DFT-PBEsol gives BiAsO₄ (I-4) a theoretical band gap of 3.32 eV.
DFT-PBEsol predicts that InGaN2 (R-3m) (at 4 GPa) (remark: without LO-TO splitting) has a highest zone-center phonon of 579 cm-1.